Computed values

1. Rb$_{16}$K$_7$NaRh$_8$Cl$_{48}$ (space group P$\bar{3}$m1): HSEsol magnetic moment 0.00 Bohr magnetons per atom